Simulation summary

L12 Pd3Fe in Pm-3m, (111) surface, 6.6 Å film by GGA-PBEsol (remark: doubtful) → density of states within about 0.2 eV of the Fermi level 1.038 states/eV per atom, spin polarisation near the Fermi level -33.98 %
orthorhombic Pt2 Si1 (010) surface in Pnma, slab thickness = 5.5 Å by WC (remark: doubtful) → density of states within about 0.2 eV of the Fermi level 0.344 states/eV per atom
monoclinic S2 Se2 Ta1 Zr1 in Pm, sheet, 2 ML by rev-vdW-DF2 (remark: doubtful) → density of states within about 0.2 eV of the Fermi level 0.404 states/eV per atom
WSi3C4 in P3m1, (11-20) surface, 7.8 Å film by r2SCAN+SOC → density of states within about 0.2 eV of the Fermi level 0.220 states/eV per atom
CdSiCTe in P3m1 by GGA-PBE → density of states within about 0.2 eV of the Fermi level 0.249 states/eV per atom, mean Fermi velocity 3.277 10⁵ m/s
trigonal C3 Hf1 Ta2 in P-3m1 by GGA-PBEsol → density of states within about 0.2 eV of the Fermi level 0.268 states/eV per atom
bcc In by GGA-PBEsol → density of states within about 0.2 eV of the Fermi level 0.471 states/eV per atom, mean Fermi velocity 14.85 10⁵ m/s
tetragonal Au1 Hf2 (001) surface in I4/mmm, slab thickness = 11.7 Å by LDA → density of states within about 0.2 eV of the Fermi level 1.464 states/eV per atom
B1 Ca1 Ge1 P1, (100) film, thickness t ≈ 8 Å (ordered-cell indices), Si substitution at the outermost Ge sites by GGA-PBE → density of states within about 0.2 eV of the Fermi level 0.255 states/eV per atom
Mo2 W1, (010) film, ~9 Å slab cut parallel to the {110} planes of the cubic parent structure by r²SCAN → density of states within about 0.2 eV of the Fermi level 0.827 states/eV per atom
orthorhombic Si2 Ti1 Zr1 in Pmn21 by optB88-vdW → density of states within about 0.2 eV of the Fermi level 0.309 states/eV per atom
L10 NiCu (110) surface, slab thickness = 3.5 Å by LDA → density of states within about 0.2 eV of the Fermi level 1.853 states/eV per atom, spin polarisation near the Fermi level -67.72 %, largest spin moment on one atom 0.443 μB
FeS in P4/nmm by LDA → density of states within about 0.2 eV of the Fermi level 0.536 states/eV per atom, mean Fermi velocity 3.097 10⁵ m/s
orthorhombic Hf1 O4 W1 (010) surface in Cmmm, slab thickness = 7.0 Å by GGA-PBE → density of states within about 0.2 eV of the Fermi level 0.686 states/eV per atom
B1 V1, (001) film, ~9 Å thick, outermost V replaced by Ni by r²SCAN → density of states within about 0.2 eV of the Fermi level 0.499 states/eV per atom
tetragonal Cu1 O2 Sn1 in P4mm, sheet, 4 ML by GGA-PBE (remark: doubtful) → density of states within about 0.2 eV of the Fermi level 0.414 states/eV per atom